SevenNet-l3i5+D3(BJ) (machine-learned potential) gives ZnLiNO4 (I-4) an energy of formation of -0.90 eV per atom. DFT (r2SCAN) gives InSbO4 (C2/m) a calculated band gap of 1.61 eV. OFR2 predicts that Ag2AlGaS4 (I-4) has a calculated smallest direct gap of 1.614 eV. DFT (r2SCAN) gives Zn2Si2Bi3Sb (C2) a shear modulus (Hill average) of 26.24 GPa, a Young's modulus (Hill average) of 66.70 GPa, a Poisson's ratio (Hill average) of 0.271, a longitudinal speed of sound in a polycrystal of 3.579 km/s, a transverse speed of sound in a polycrystal of 2.005 km/s and an elastic Debye temperature of 214.4 K.